- TaZn₂N₃ (space group Cmc2₁, no. 36), (100)-oriented surface, 4.9 Å thick layer: DFT (PBEsol) IP 5.6 eV
- NiBaSi (space group Cmce, no. 64), (001)-oriented surface, 3.8 Å thick layer: hybrid DFT (HSE06) (remark: doubtful: this k-mesh is coarse for a metal) IP 4.6 eV
- PbO₂ (space group I4/m, no. 87), (110)-oriented surface, 15.9 Å thick layer: TASK IP 7.9 eV
- CdAt₂ (space group R-3m, no. 166), 2D form, 2 ML: r²SCAN+D3(BJ) IP 6.0 eV
- GaInSe₃ (space group P2₁/m, no. 11), 2D form, 4 ML: r²SCAN+D3(BJ) IP 6.2 eV
- CuLaBaS₃ (space group P2₁/m, no. 11), (010)-oriented surface, 4.1 Å thick layer: hybrid DFT (HSE06) IP 4.9 eV
- BiAlSr₂O₆ (space group I4/m, no. 87), (100)-oriented surface, 8.3 Å thick layer: DFT (r2SCAN) IP 5.8 eV
- AuAgBa₂As₂ (space group P-6m2, no. 187), (11-20)-oriented surface, 4.5 Å thick layer: r²SCAN+SOC IP 3.3 eV
- Pt₃Se₄Te₂, substitutional vanadium impurity at the Pt site (next to 3 Se and 3 Te) in a sheet, substitution level 1/9: MS2 (remark: doubtful) IP 5.0 eV
- BaSiSe₃ (space group C2/m, no. 12), (001)-oriented surface, 21.3 Å thick layer: DFT-LDA IP 5.2 eV
- NbLi₂O₃ (space group C2/m, no. 12), (010)-oriented surface, 13.2 Å thick layer: BEEF-vdW IP 4.2 eV
- Ga₄GeSb₂Te (space group I-42m, no. 121), (100)-oriented surface, 12.1 Å thick layer: DFT (PBEsol) IP 4.4 eV
- TeAsCl, 2D form: SCAN+rVV10 (remark: doubtful) IP 7.1 eV
- pyrite-type GeN₂ (space group Pa-3, no. 205), (001)-oriented surface, 11.7 Å thick layer: DFT (PBEsol) IP 5.0 eV
- Zn₂Hg₂CdSe₅ (space group I-4m2, no. 119), (100)-oriented surface, 4.2 Å thick layer: DFT-LDA IP 5.6 eV
- HgCd₄SeTe₄ (space group Cm, no. 8), (010)-oriented surface, 9.1 Å thick layer: DFT (r2SCAN) IP 5.5 eV
- Ga₅N₂P₃ (space group Imm2, no. 44), (100)-oriented surface, 3.6 Å thick layer: r²SCAN+D3(BJ) IP 6.0 eV
- Tl₂BeSiTe₄ (space group I-42m, no. 121), (100)-oriented surface, 12.5 Å thick layer: hybrid DFT (HSE06) IP 5.8 eV
- Tl₂RbF₇ (space group Cmmm, no. 65), (100)-oriented surface, 3.4 Å thick layer: DFT (PBEsol) IP 8.7 eV
- PbMg₂S₃ (space group P-3m1, no. 164), (11-20)-oriented surface, 9.5 Å thick layer: hybrid DFT (HSE06) IP 4.9 eV
- ZrTl₂Br₆ (space group C2/m, no. 12), (001)-oriented surface, 12.2 Å thick layer: TM IP 6.6 eV
- PtSnSe₄ (space group C2/m, no. 12), 2D form, 3 ML: r²SCAN+rVV10 IP 5.7 eV
- AuSbTe (space group C2/c, no. 15), (110)-oriented surface, 8.4 Å thick layer: HSE12 IP 5.2 eV
- Ga₃BN₃P (space group P3m1, no. 156), (11-20)-oriented surface, 7.9 Å thick layer: DFT (r2SCAN) IP 5.2 eV
- CuBSe₂ (space group Pna2₁, no. 33), (010)-oriented surface, 3.7 Å thick layer: HLE16 IP 6.7 eV
- AlBiO₃, (001)-oriented film, ≈10-Å-thick layer, indices in the ordered crystal's lattice basis: hybrid DFT (HSE06) IP 6.5 eV
- InGaNAs (space group P3m1), (11-20) surface, 3.8 Å film: DFT (PBEsol) IP 5.4 eV
- CdCN2 (space group R-3m), (11-20) surface, 8.8 Å film: r²SCAN+D3(BJ) IP 5.1 eV
- Ga₅As₃Sb₂ (space group I-4m2, no. 119), (100)-oriented surface, 4.1 Å thick layer: DFT (PBEsol) IP 4.8 eV
- Zn₃Sb₂ (space group P-1, no. 2), (100)-oriented surface, 4.2 Å thick layer: DFT (PBEsol) IP 4.3 eV
- AlGa₂AsSe₃ (space group Cm, no. 8), (010)-oriented surface, 7.7 Å thick layer: DFT (PBEsol) (remark: doubtful: the cells may differ in a second way, such as a distortion that only some of them made, so their differences needn't come from the stated change) IP 5.9 eV
- SbAsO3 (space group P21/c), sheet, 3 layers: r²SCAN+rVV10 IP 6.1 eV